Computed values

[transition-state theory on HSE06-D3(BJ)//r2SCAN+rVV10 with a ωB97M-V cluster correction] hydroxylated α-cristobalite SiO2(101) (single silanols, 4.9 OH/nm²), reaction O-H* + Al(iBu)3 → O-Al(iBu)2* + isobutane (first ligand exchange), cell area 1.63 nm² (remark: r2SCAN+rVV10 missed its lab check on barriers): lg(k/s⁻¹) for passage over the barrier from the adsorbed state at 100 °C = 5.6, lg(k/s⁻¹) for passage over the barrier from the adsorbed state at 200 °C = 7.1, lg(k/s⁻¹) for passage over the barrier from the adsorbed state at 300 °C = 8.1, lg(k/s⁻¹) for passage over the barrier from the adsorbed state at 400 °C = 8.8